DFT results

At the transition-state theory on HSE06-D3(BJ)//r²SCAN+rVV10 level, the reaction N-H* + Si2Cl6 → N-Si(SiCl3)Cl2* + HCl (first ligand exchange; SiCl3 = trichlorosilyl) on Si(100)-2×1 saturated with coadsorbed NH$_{2}$ and H (one pair per dimer, all NH$_{2}$ on one side of the row) (cell area 1.18 nm²) (remark: r2SCAN+rVV10 missed its lab check on barriers; the products lie above the transition state) shows a decadic logarithm of the rate of passage over the barrier (s⁻¹ per empty site) starting from gas at 1 Torr and 200 °C of 4.2, a decadic logarithm of the rate of passage over the barrier (s⁻¹ per empty site) starting from gas at 1 Torr and 300 °C of 3.1, a decadic logarithm of the rate of passage over the barrier (s⁻¹ per empty site) starting from gas at 1 Torr and 400 °C of 2.4, a log10(k$_{f}$/s⁻¹) at 100 °C starting from the adsorbed pre-reaction complex of 10.3, a log10(k$_{f}$/s⁻¹) at 200 °C starting from the adsorbed pre-reaction complex of 10.8 and a log10(k$_{f}$/s⁻¹) at 300 °C starting from the adsorbed pre-reaction complex of 11.1. At the transition-state theory on rev-vdW-DF2//r²SCAN+rVV10 level, the etch step (*O)2SiF2 + SF4(g) → (*O)SiF3 + *OSF3 (SF4 breaking the Si-O back bond) on α-quartz SiO2(0001) with 9.7 geminal silanols per nm² (1.44 nm² cell) (remark: r2SCAN+rVV10 missed its lab check on barriers) shows a log base 10 of the number of barrier crossings per second per open site from the gas at 25 °C and 1 Torr of -32.1, a log base 10 of the number of barrier crossings per second per open site from the gas at 250 °C and 1 Torr of -18.5, a log base 10 of the number of barrier crossings per second per open site from the gas at 600 °C and 1 Torr of -11.0, a log₁₀[k(25 °C)/s⁻¹] for reaction from the adsorbed complex of -28.9, a log₁₀[k(250 °C)/s⁻¹] for reaction from the adsorbed complex of -11.8 and a log₁₀[k(600 °C)/s⁻¹] for reaction from the adsorbed complex of -2.8.